{"formula": "W-Ni compound WNi2", "sg": "Cmcm, orthorhombic", "xc": "DFT-HSE06", "E_form [eV/atom]": 0.05}
{"formula": "Pb2CaSnTe4 (lead calcium tin telluride)", "sg": "P2/m, monoclinic", "xc": "DFT-PBEsol", "remark": "without LO-TO splitting", "highest phonon wavenumber at q = 0 (without LO–TO splitting) [cm-1]": 170}